First-principles data

dication [CeF₂(H₂O)₆]²⁺ in water, dodecahedral, S = 0
functional: B3LYP-D4/C-PCM with no outer waters
interatomic distance between bonded cerium and fluorine atoms: 2.074 Å
r_min(Ce–O_water): 2.488 Å
maximum Ce–O(water) bond length: 2.538 Å

dication [CeF(OH)(H₂O)₆]²⁺ in water, square antiprismatic, singlet
functional: B3LYP-D4/C-PCM with no outer waters
interatomic distance between bonded cerium and fluorine atoms: 2.093 Å
cerium–hydroxide bond length: 2.079 Å
r_min(Ce–O_water): 2.507 Å
maximum Ce–O(water) bond length: 2.581 Å